Computed values

Compound  Case  Method  Remark  net areal density of Hf atoms added per cycle at 300 °C [atoms/nm²]  net areal density of Si atoms added per cycle at 300 °C [atoms/nm²]  net areal density of Hf atoms added per cycle at 400 °C [atoms/nm²]  net areal density of Si atoms added per cycle at 400 °C [atoms/nm²]
thermal ALD of HfSi on Si-terminated HfSi(210) (axes b < c < a) from HfF4, then Si2H6  doses: 10 Pa for 2 s then 100 Pa for 10 s, with 5 s purges  a mean-field microkinetic model on rev-vdW-DF2 (worse than guessing on published processes)  this model missed its lab check; some by-products' volatility is assumed; no growth of HfSi; that may be false, as this functional puts deposition too far uphill  0.00  0.00  0.021  0.042